Calculated properties

PBEsol run on MgCd2SSe2 [Immm], neutral Mg vacancy, pure-element reservoirs, 30-atom supercell finished: formation energy E_f = 3.78 eV
HSE06 run on Ba4Au2O [I4/mmm] (remark: doubtful: it includes the strain energy of another functional's geometry) finished: ΔE_f = -1.11 eV per atom
optB88-vdW run on SrLa4Ag5, (110) film, about 8 Å thick finished: N(E) within ~0.2 eV of E_F = 1.124 states/eV per atom
PBEsol run on YAgAl [P-6m2], neutral Y-on-Ag antisite, 36-atom cell finished: N(E) within ~0.4 eV of E_F = 0.650 states/eV per atom
PBEsol run on SnGe3 [Cm], Bi substituting for Ge (site 10 of 12), 1 in 36 finished: N(E) within ~0.4 eV of E_F = 0.143 states/eV per atom
PBEsol run on CsCaMnCl6 [C2], (100) surface plane, 10.4-Å-thick slab finished: largest on-site spin moment = 3.571 μ_B
PBEsol run on D022 titanium trialuminide [I4/mmm], Pt atom occupying an Al lattice site (site 2 of 2), sublattice concentration 1/27 finished: substitution energy E_sub = -0.84 eV
LDA run on PbCd4S3Se2 [C2/m], Mn atom occupying a Cd lattice site (next to 3 S and 3 Se), sublattice concentration 1/12 (remark: doubtful: it includes the strain energy of another functional's geometry) finished: substitution energy E_sub = 0.42 eV
r²SCAN run on CdHg3Zn2S6 [P3m1], neutral S-on-Hg antisite (site 3 of 3), 36-atom cell, from the pure elements finished: formation energy E_f = 2.28 eV
PBEsol+SOC run on Pd3Cu [P6_3/mmc], (0001) surface plane, 4.4-Å-thick slab finished: workfunction = 5.25 eV
HSE12 run on CoAg3Cu2 [C2/m], (100) surface plane, 16.4-Å-thick slab finished: N(E) within ~0.2 eV of E_F = 0.236 states/eV per atom, spin polarisation in the vicinity of the Fermi level = -6.24 %, largest on-site spin moment = 2.011 μ_B
PBEsol run on Na6TeSeH2 [Fm-3m] finished: cell volume per atom = 19.6 Å^3/atom